Computed values

a stack of amorphous SiO2 between Pt(111) electrodes, interface 1
functional: r²SCAN
remark: one small model of the interface; the same calculation in HSE06 failed its lab check on electron barriers
hole barrier from the Fermi level to the oxide's VBM: 2.86 eV

V_O defect in the interface region of Al2O3 on Al0.25Ga0.75N(0001), 3.6 Å into the amorphous Al2O3 from interface 1, the Ga face, (0001), of Al0.25Ga0.75N against Al2O3, at a site bonded to 3 Al
functional: TASK
remark: one site in one model; includes a wider rearrangement of the stack; not converged with the cell's size; a lower structure may be missing; the same calculation in HSE06 missed its lab check
effective correlation energy U (charge +1): -0.08 eV

amorphous AlF3, reaction AlBr2* + F* + SiBr4(g) → AlBr3* + SiFBr3(g) at a top Al atom (originally bonded to 5 F), 1.39 nm² cell
functional: ωB97M-V//r2SCAN+rVV10
remark: not checked against measurements; a state may be metastable; one site of one small amorphous model
reaction energy of the ligand's uptake: 0.57 eV

tetragonal (P42/nmc) HfO2:Cd with Cd at a cation-site fraction of 6.25% and compensating V_O at an O-site fraction of 3.12%, stress-free, one quasi-random Hf30Cd2O62 cell
functional: GGA-PBEsol
remark: not checked against measurements; the tetragonal cell is distorted, and is tetragonal only on average
mean optical permittivity: 5.11

aqueous [Zn(C2H6O2)(H2O)4]²⁺, octahedral, singlet, ligand bound by 2 alcohol OH, protonated at coordinated alcohol O ×2; ligand, in any protonation state: ethylene glycol
functional: B3LYP-D4/C-PCM with no outer waters
bond length from Zn to the ligand's alcohol OH: 2.147 Å
shortest bond length from Zn to water: 2.102 Å
longest bond length from Zn to water: 2.123 Å

amorphous SiO2 with 4.1 OH per nm², O atom (in ClH2OSi; bonded to H and Si; donating an H bond to O) of the adsorbed product of the step O-SiHCl2* + H2O → O-SiHCl(OH)* + HCl (earlier: SiHCl3 binds at O-H and loses Cl as HCl), coverage 0.69 per nm²
functional: r2SCAN ΔSCF on r2SCAN+rVV10 geometries
remark: its lab check passed, but had no case like this; one small patch, and a learned potential made the glass; the surface is metastable, as it has a lower form; the product may have lower forms
core-level O 1s binding energy (from the vacuum level of the adsorbate-free surface, calibrated to one measured line): 538.26 eV
core-level O 1s binding-energy shift (relative to the substrate's own line): 0.06 eV
initial-state part of the O 1s shift (relative to the substrate's own line): -0.38 eV
final-state (screening) part of the O 1s shift (relative to the substrate's own line): 0.44 eV

cyclo[CH(SiH2)CHCHCHCH]_ads → Cp_ads + SiH2_ads on IrSi(011) (Si termination, b < a < c)
functional: optB88-vdW//rev-vdW-DF2
remark: the same calculation in rev-vdW-DF2 missed its lab check; the saddle is mainly another motion than the bond's breaking
activation barrier from the adsorbed reactant: 0.61 eV

bare TiN(100), reaction Ru(EtCp)2 → C14H17Ru* + H* (by C-H scission, on the surface's metal atoms; Ru(EtCp)2 = bis(ethylcyclopentadienyl)ruthenium) at a full inhibitor layer of benzotriazole (bound by benzotriazole → C6H4N3* + ½ H2; 5.0 per nm²), 1.78 nm² cell, gas at 10 Pa
functional: transition-state theory on rev-vdW-DF2//r2SCAN+rVV10
remark: not checked against measurements; from a constrained structure, not a true saddle; the final products' energy is unknown; with estimated vibrations
log10 of the net rate per site in s⁻¹, ignoring competing reactions (150 °C): -54.6
log10 of the net rate per site in s⁻¹, ignoring competing reactions (250 °C): -44.4
log10 of the net rate per site in s⁻¹, ignoring competing reactions (350 °C): -37.4

bixbyite In2O3 (#206), Y replacing In (Y_In), charge +1, spin 1/2, on the In site with 6 O at a mean 2.19 Å, about C2 symmetry, nucleus: In with 6 O at 2.16 to 2.24 Å, 2.24 Å from the atom with the most spin, mean of 2 alike
functional: HSE
remark: the isotropic part lacks core polarization
isotropic ¹¹⁵In hyperfine coupling a: -52.9 MHz
axial ¹¹⁵In hyperfine coupling b (A∥ = a + 2b): -1.07 MHz

gas-phase dissociative electron attachment e⁻ + Mo(O)Me → MoMe⁻ + O
functional: r2SCAN-D4//ωB97X-D3(BJ)
remark: not checked against measurements
thermochemical threshold energy at 0 K: 5.73 eV

atomic O adsorbed on bare NiO(100), coverage 0.73 per nm²
functional: r2SCAN+rVV10
remark: no Hubbard U
shortest bond from adsorbate O to surface Ni: 1.68 Å

gas-phase reaction Al(N(CH3)2)Br2 → AlHBr2 + CH3NCH2
functional: rev-vdW-DF2//PBE0-D3(BJ)
remark: not checked against measurements
reaction enthalpy at 298 K: 171.7 kJ/mol

3C-SiC (#216), In replacing C (In_C), charge +2, 3 unpaired electrons
functional: HSE06 (partly with r2SCAN force constants) + T-matrix
remark: not checked against measurements; the defect's scattering is probably a little low; a weak resonance can come from the cell's size; leaves out scattering by the defect's spin or reorientation; from a small supercell, whose images affect the defect strongly
resonant phonon-scattering frequency: 2.9 THz

an isolated pair of neutral Na and Rb atoms, lowest electronic state found, classical scattering by the repulsive part of the potential, Rb striking Na at rest, by laboratory energy
functional: scalar-relativistic r2SCAN
remark: not checked against measurements
nuclear stopping cross section (at 472 eV): 541 eV Å²
nuclear stopping cross section (at 1415 eV): 890 eV Å²
nuclear stopping cross section (at 4718 eV): 1460 eV Å²
nuclear stopping cross section (at 14153 eV): 1970 eV Å²

amorphous In-Zn-O with In:Zn = 5:1, O atom (bonded to 4 In; 2.52 Å from the defect) at an O vacancy holding two H (charge 0; as two H on metals; the missing O was bonded to 3 In; nearest metals In at 2.0 Å, In at 2.1 Å, In at 2.3 Å, In at 2.8 Å and In at 3.3 Å)
functional: r²SCAN
remark: not checked against measurements; a learned potential made the glass; with the core hole its sign may differ
initial-state O 1s binding-energy shift (relative to its element's mean in the defect-free film): 0.01 eV
initial-state O 1s binding-energy shift (relative to the same atom without the defect): 0.11 eV

loss of I⁺ from gas-phase ZrI4⁺ leaving neutral ZrI3
functional: ωB97M-V//ωB97X-D3(BJ)
remark: not checked against measurements; includes a large, rough spin-orbit shift
dissociation energy at 0 K: 4.23 eV

the first intermediate in the aqueous cleavage of the Si-N bond of Si(NHSiH3)2(OH)-NHSiH3 (a cluster model of silicon nitride) by H3PO4 with H3O⁺, 3 further explicit waters, etchant at 1 mol/L, its parts already together, associative path; at this point: adduct
functional: B3LYP-D4/C-PCM
Si-N distance (bond to the leaving group): 1.718 Å

amorphous Al2O3 between W(110) electrodes with 6.2 more O per nm², O atom (bonded to 4 Al at 1.78 to 1.95 Å; 3.3 Å into the amorphous Al2O3 from the electrode's outer plane) in a stack
functional: PBEsol ΔSCF on r2SCAN geometries
remark: atoms' shifts narrowly missed their lab check; one small model of the interface; the stack has a lower, rebuilt form; the oxide's binding energies are probably too high
core-level O 1s binding energy (from the Fermi level, calibrated to one measured line): 532.49 eV

free-standing Hf0.5Zr0.5O2 slab (parent phase: tetragonal P42/nmc, orientation: (112), cation layers: 8), indexed on a 3.6 × 3.6 × 5.2 Å cell, Hf and Zr in alternate planes, with 3 H2O taken up on each face per 37 Å² cell
functional: one-shot HSE06 on r2SCAN+rVV10 orbitals and geometries
remark: not checked against measurements; it may have no barrier to the lower form; some molecules are loosely bound and turn easily; sensitive to the arrangement of H; only metastable; the k-mesh can miss a band edge
ionisation energy (mean of both faces): 8.00 eV
electron affinity (mean of both faces): 1.70 eV
calculated band gap (counting any surface states): 6.29 eV

PdSi (#62), 0.2 at.% excess Pd
functional: RPBE + dilute-defect thermodynamics
remark: the same calculation in r2SCAN missed its lab check on diffusion in compounds
effective activation energy at 300 °C of diffusion by the Pd vacancy, formation plus migration (along b): 2.88 eV
effective activation energy at 300 °C of diffusion by the Si vacancy, formation plus migration (along b): 0.83 eV
effective activation energy at 300 °C of diffusion by the Pd antisite-vacancy pair, formation plus migration (along b): 0.80 eV
effective activation energy at 300 °C of diffusion by the Pd interstitial, formation plus migration (along b): 2.37 eV
effective activation energy at 300 °C of diffusion by the Si interstitial, formation plus migration (along b): 3.68 eV

gas-phase ion-pair formation e⁻ + BCl(OtBu) → BCl⁻ + OtBu⁺ (rearranged) + e⁻
functional: PBE0-D3(BJ)//ωB97X-D3(BJ)
remark: not checked against measurements
thermochemical threshold energy at 0 K: 10.18 eV

OsAl (#221)
functional: r2SCAN with spin–orbit coupling
remark: not checked against measurements
Fermi surface area summed over both spins: 50.2 Å⁻²
mean Fermi velocity: 7.81 ×10⁵ m/s
density of states at the Fermi level: 0.607 states/(eV atom)

non-crystalline SiC hydrogenated to 42 at.% H (cell formula Si40C44H60), reaction Si-C + NH3 → Si-NH2 + H-C of one molecule with one Si-C bond, mean over 3 typical bonds
functional: PBE0-D3(BJ) on r2SCAN+rVV10 geometries
remark: barely checked against measurements; the glass is a bond-switching model; probably about 0.2 eV too low, to judge by coupled cluster on molecules
transition-state energy (relative to the free gas and the empty glass): 3.65 eV
activation barrier (from the molecule's lowest state beside the bond): 3.17 eV

an isolated pair of neutral He and La atoms, lowest electronic state found, spin-unrestricted
functional: scalar-relativistic LDA
remark: unlike r2SCAN's
net number of unpaired spins (0.1 Å apart): 3
net number of unpaired spins (0.35 Å apart): 3
net number of unpaired spins (0.5 Å apart): 1
net number of unpaired spins (2.2 Å apart): 1
net number of unpaired spins (2.4 Å apart): 1
net number of unpaired spins (2.6 Å apart): 1